First-principles data

Compound	Symmetry	System	Method	Remark	Result	lab value
CoCu5Pd3	Imm2, No. 44	-	r²SCAN	-	density of states N(E) averaged over approximately E_F ± 0.2 eV 0.407 states/eV per atom; spin polarization P close to the Fermi level -24.89 %; maximum atom-resolved spin moment 2.132 μB	-
Pt6GaSn	Fm-3m, No. 225	under 12 GPa pressure	GGA-PBEsol	-	density of states N(E) averaged over approximately E_F ± 0.2 eV 0.460 states/eV per atom	-
TiP	Fm-3m, No. 225	-	GAM	-	density of states N(E) averaged over approximately E_F ± 0.2 eV 0.625 states/eV per atom; avg. Fermi velocity v_F 5.313 10⁵ m/s; Hill shear modulus 77.87 GPa; VRH-averaged elastic modulus E 194.9 GPa; elastic tensor component C11 326.2 GPa; elastic tensor component C12 32.72 GPa	-
CsCl-type TiRu	-	-0.75% axial strain in the [111] direction	v2-sregTM	-	density of states N(E) averaged over approximately E_F ± 0.2 eV 0.244 states/eV per atom; avg. Fermi velocity v_F 7.186 10⁵ m/s	-
ZrTiTe4	P2/m, No. 10	-	LDA	doubtful	density of states N(E) averaged over approximately E_F ± 0.2 eV 0.353 states/eV per atom	-
W2TaS2Se2Te2	P3m1, No. 156	-	PBEsol+SOC	-	density of states N(E) averaged over approximately E_F ± 0.2 eV 0.452 states/eV per atom	-
NbO	Pm-3m, No. 221	-1.5% axial strain in the [111] direction	rMGGAC	-	density of states N(E) averaged over approximately E_F ± 0.2 eV 0.340 states/eV per atom	-
Ru5Mo3	P4/mmm, No. 123	using the W5Mo3 cell parameters	LAK	-	density of states N(E) averaged over approximately E_F ± 0.2 eV 0.815 states/eV per atom	-
Rh6Pt	C2/m, No. 12	under uniaxial strain of +1.6% in the [010] direction, other dimensions fixed	GGA-PBEsol	-	density of states N(E) averaged over approximately E_F ± 0.2 eV 1.414 states/eV per atom; strain energy per atom 4.892 meV/atom; uniaxial stress (tension positive) 6.925 GPa	-
GdCo2Ge2	I4/mmm, No. 139	-	HSE	not the ground state; doubtful: the cells may be in different spin or electronic states, so their differences needn't come from the stated change	density of states N(E) averaged over approximately E_F ± 0.2 eV 0.208 states/eV per atom	-
La2Pd4Al3Si	P-4m2	+2.4% biaxial strain in the (100) plane	GGA-PBEsol	-	density of states N(E) averaged over approximately E_F ± 0.2 eV 0.652 states/eV per atom; strain energy per atom 10.77 meV/atom; average in-plane stress (tensile positive) 3.753 GPa	-
SrNi2P2	I4/mmm, No. 139	(110) biaxial strain, ε = +1.2%	HSE	-	density of states N(E) averaged over approximately E_F ± 0.2 eV 0.432 states/eV per atom; strain energy per atom 1.533 meV/atom; average in-plane stress (tensile positive) 1.173 GPa	-
Pd7Pb	Fm-3m, No. 225	under 6 GPa pressure	LDA	-	density of states N(E) averaged over approximately E_F ± 0.2 eV 1.260 states/eV per atom	-
cubic perovskite SrFeO3	-	-	r²SCAN	-	density of states N(E) averaged over approximately E_F ± 0.2 eV 0.165 states/eV per atom; spin polarization P close to the Fermi level 16.20 %; maximum atom-resolved spin moment 3.362 μB	ordered moment 2.7 μB (cubic perovskite, for Fe, 77 K, stoichiometric, helical order)
BeHgCuTe3	Imm2, No. 44	-	BEEF-vdW	-	density of states N(E) averaged over approximately E_F ± 0.2 eV 0.389 states/eV per atom	-
ReTi2S2Se4	P3m1, No. 156	-	r²SCAN+rVV10	-	density of states N(E) averaged over approximately E_F ± 0.2 eV 0.404 states/eV per atom	-
Zr3TiN	Pm-3m, No. 221	-	N12	-	density of states N(E) averaged over approximately E_F ± 0.2 eV 1.001 states/eV per atom	-
MgAu2CoC	P4/mmm, No. 123	-	rev-vdW-DF2	-	density of states N(E) averaged over approximately E_F ± 0.2 eV 0.637 states/eV per atom; spin polarization P close to the Fermi level -35.82 %; maximum atom-resolved spin moment 0.816 μB	-
Mg3Pt3Ga2	Immm, No. 71	-	r²SCAN	-	density of states N(E) averaged over approximately E_F ± 0.2 eV 0.268 states/eV per atom	-
TiTe2	P63/mmc, No. 194	-	vdW-DF3-opt1	-	density of states N(E) averaged over approximately E_F ± 0.2 eV 0.481 states/eV per atom; Hill shear modulus 13.46 GPa; VRH-averaged elastic modulus E 35.87 GPa; energy relative to the 1T phase 121.5 meV/atom; ν_H 0.333	-
SrAl2SnO6	P4/mmm, No. 123	-	GGA-PBEsol	-	density of states N(E) averaged over approximately E_F ± 0.2 eV 0.261 states/eV per atom	-
Rb2CoF4	I4/mmm, No. 139	+2% axial strain in the [110] direction	r²SCAN	-	density of states N(E) averaged over approximately E_F ± 0.2 eV 0.635 states/eV per atom; spin polarization P close to the Fermi level -100 %; maximum atom-resolved spin moment 2.749 μB; uniaxial stress (tension positive) 1.350 GPa	-
1T-SiTe2	P-3m1, No. 164	-3% axial strain in the [11-20] direction	HSE06+D3(BJ)	doubtful: the k-mesh, or the interpolation on it, may be too coarse	density of states N(E) averaged over approximately E_F ± 0.2 eV 0.303 states/eV per atom; avg. Fermi velocity v_F 6.053 10⁵ m/s	-
WTiSeS3	-	2D sheet	GGA-PBEsol	-	density of states N(E) averaged over approximately E_F ± 0.2 eV 0.605 states/eV per atom	-